Calculated properties

HSE06 predicts that F_i near the a-HfO2/a-In3GaZn2O8 interface (on the a-HfO2 side, 0.6 Å from interface 2, bonds to Hf: 1 at charge +1, 2 at charge -1) (remark: one site in one model; a metastable level; includes a wider rearrangement of the stack; not converged with the cell's size; this method missed its lab check) has a transition level above valence band of amorphous In3GaZn2O8 (0/-1) of 1.05 eV, a transition level below conduction band of amorphous In3GaZn2O8 (0/-1) of 1.21 eV, a transition level above valence band of amorphous HfO2 (0/-1) of 1.01 eV and a transition level below conduction band of amorphous HfO2 (0/-1) of 4.54 eV.